Calculated properties

When the reaction N-H* + SiCl4 → N-SiCl3* + HCl on a-Si2N2O with NH2, OH and NH surface densities of 1.7, 3.4 and 3.4 nm⁻² (1.18 nm² supercell) is calculated with r2SCAN+rVV10 (remark: this method missed its lab check on barriers; its edge-sharing tetrahedra may be unusually reactive; one patch of a glass that a learned potential made; the slab has a lower form), the activation energy Ea referenced to the adsorbed state is 0.48 eV and the TS energy relative to separated reactants is 0.03 eV.
When the gas-phase dissociative ionization e⁻ + Hf(MeCp) → Hf⁺ + MeCp + 2 e⁻ is calculated with r2SCAN-D4//ωB97X-D3(BJ) (remark: not checked against measurements; an atom's spin-orbit lowering may be too small), the 0 K thermochemical threshold energy is 10.74 eV.
When RhIn3 (space group #136) (r2SCAN-optimized geometry) is calculated with r2SCAN + Boltzmann transport with a constant mean free path (remark: this method missed its lab check; a component's sign depends on the scattering that is assumed; the bands' parts of the mean Hall coefficient nearly cancel, so unequal scattering could change even its sign), the normal Hall coefficient at 295 K (low field along a, negative for n-type conduction) is 4.68 ×10⁻¹⁰ m³/C, the ordinary Hall resistivity per unit field ρH/B at 295 K for weak B along c (negative for electron-like conduction) is -19.5 ×10⁻¹⁰ m³/C and the 295 K ordinary Hall coeff. (low field, avg. over directions, − for electrons, + for holes) is -3.37 ×10⁻¹⁰ m³/C.
When gaseous BiMe2 (name: dimethylbismuth) is calculated with PBE0-D3(BJ)//ωB97X-D3(BJ), the ionization energy (adiabatic) is 7.16 eV.